Calculated properties

crystal & space group & system & theory & remark & result \\
\hline
Ni2Si & Pnma & P on Si's site near Si on Ni's site, replacing one 4c Ni atom whose nearest neighbor is Si at 2.32 Å & DFT-PBEsol & not checked against measurements & formation energy relative to that of P on Ni's site, at the 4c Ni site whose nearest neighbor is Si at 2.32 Å -0.34 eV \\
Si₂H₆ decomposition (Si₂H₆* → 2 SiH₃*) on Si-terminated NbSi₂(101̄2) predosed with 3.9 N(CH₃)₂ per nm² & - & in-plane cell area 1.53 nm² & RPBE//rev-vdW-DF2 & the layer rearranges into a higher form than its reference, and a lower one may exist; an earlier saddle may be higher; the clean surface's value is doubtful & energy of the transition state less that on the clean surface, both relative to the gas 1.28 eV \\
F substituting for N at the 180° domain wall on (213̄0) in wurtzite GaN & - & array of kinks spaced 2.5 cells apart on an IDB*, wall moves as the kinks move, defect of charge +2, wall area 87 Å²/defect & PBEsol on r²SCAN+rVV10 geometries & not checked against measurements & barrier for the same area of wall without the defect 1.095 eV \\
amorphous Ga-Zn oxide (Ga:Zn = 1:5) & - & H atom (of a hydroxyl; nearest O at 0.987 and 1.68 Å; its O has Ga at 1.84 Å (which has 4 O), Zn at 2.03 Å (4 O)) at interstitial H (charge +1; as a hydroxyl; nearest metals Zn at 2.3 Å, Zn at 2.4 Å, Zn at 2.4 Å, Ga at 2.6 Å and Zn at 3.1 Å) & HSE06 on r²SCAN geometries & such values missed their lab check, which had only other elements; a learned potential made the glass; includes a lasting rearrangement of the glass & quadrupole coupling C_Q of ²H 0.224 MHz; field-gradient asymmetry η 0.09 \\